First-principles data

We ran r²SCAN on BaAgAu4In2 (No. 166) and found that its states at the Fermi level is 0.39 per eV per atom.

When LaCuGe (No. 109) is calculated with r²SCAN, the states at the Fermi level is 0.66 per eV per atom.

When Ba2RuO5 (P4/mmm) is calculated with r²SCAN, the states at the Fermi level is 0.12 per eV per atom.

We ran r²SCAN on MgCu3Zn9 (C2/m) and found that its states at the Fermi level is 0.26 per eV per atom.